Computed values

Formula & Symmetry & Case & Theory & Result \\
\hline
monoclinic MnS$_{3}$Se$_{3}$Sn$_{2}$ & Cm, #8 & +0.5% equibiaxial strain in (001) & HISS & largest spin moment on one atom 3.899 μB \\
orthorhombic CaCu$_{2}$S$_{4}$Zr & I222, #23 & at a pressure of 3 GPa & HSE06 & onset of strong absorption (10 per μm) 2.257 eV; reflectance at 589 nm 29.66 %; refractive index at 589 nm 3.359; extinction coefficient at 589 nm 0.315; refractive index at 193 nm 2.171; extinction coefficient at 193 nm 1.891 \\